Task: estimate the r²SCAN result for Al3PAs2 [Imm2].
Answer: cell parameter a 3.967 Å, unit cell dimension b 11.88 Å and lattice parameter c 5.607 Å

Task: estimate the GGA-PBE result for a (11-20)-oriented slab of hafnium metal (Hf) (ca. 10 Å thick, outermost hafnium exchanged for niobium).
Answer: electronic density of states near the Fermi level (within about 0.2 eV) 1.770 states/eV per atom

Task: estimate the GGA-PBEsol result for neutral v(W) in α-tungstic oxide [P4/nmm] (in the oxygen-rich limit, using a cell of 32 atoms) (remark: doubtful: the cell isn't fully relaxed).
Answer: energy of formation 9.1 eV

Task: estimate the PET-OMat-S (machine-learned potential) result for ordered In0.75Ga0.25Sb [Pm].
Answer: bulk elastic modulus 37 GPa